P-type transport in monoclinic CdP4 (cadmium tetraphosphide) in P2_1/c, No. 14 was studied in HSE06+SOC, where its thermopower S with 1e+18 carriers/cm³ at 900 K equals 585 μV/K, its thermopower S with 1e+19 carriers/cm³ at 900 K equals 401 μV/K, its thermopower S with 1e+20 carriers/cm³ at 900 K equals 233 μV/K and its thermopower S with 1e+21 carriers/cm³ at 900 K equals 93 μV/K.
P-type transport in cubic Cs2GeF6 (cesium hexafluorogermanate) in Fm-3m, No. 225 was studied in r²SCAN+SOC (remark: The holes are so heavy that they may hop rather than move in bands, which the calculation assumes), where its thermopower S with 1e+18 carriers/cm³ at 900 K equals 943 μV/K, its thermopower S with 1e+19 carriers/cm³ at 900 K equals 746 μV/K, its thermopower S with 1e+20 carriers/cm³ at 900 K equals 548 μV/K and its thermopower S with 1e+21 carriers/cm³ at 900 K equals 349 μV/K.
Within HSE06+SOC, electron carriers in orthorhombic BaGa2Se4 in Cccm, No. 66 is found to have a thermopower S with 1e+18 carriers/cm³ at 900 K of -522 μV/K, a thermopower S with 1e+19 carriers/cm³ at 900 K of -327 μV/K and a thermopower S with 1e+20 carriers/cm³ at 900 K of -159 μV/K.
Electron carriers in monoclinic SnGe2F8 in C2/m, No. 12 was studied in HSE06+SOC, where its thermopower S with 1e+18 carriers/cm³ at 900 K equals -739 μV/K, its thermopower S with 1e+19 carriers/cm³ at 900 K equals -540 μV/K, its thermopower S with 1e+20 carriers/cm³ at 900 K equals -342 μV/K and its thermopower S with 1e+21 carriers/cm³ at 900 K equals -147 μV/K.